First-principles data

- amorphous SiO2 (4.1 OH/nm²), etch step (*O)3SiF + HF(g) + NH3(g) → (*O)2SiF2 + *OH + NH3(g) (HF breaking the Si-O back bond, with NH3 as the proton's relay), site with one Si atom initially bonded to one F (1.59 Å) and three O (1.60, 1.63, 1.63 Å), 1.45 nm² surface cell: ωB97M-V//r2SCAN+rVV10 (remark: r2SCAN+rVV10 missed its lab check on barriers; a better way to the gas may need less; one patch of a glass that a learned potential made; one site of one small amorphous model; the reference surface relaxed to a lower form; the surface is metastable, as it has a lower form) overall activation barrier including product desorption (maximum energy increase from any state to a subsequent one) 0.69 eV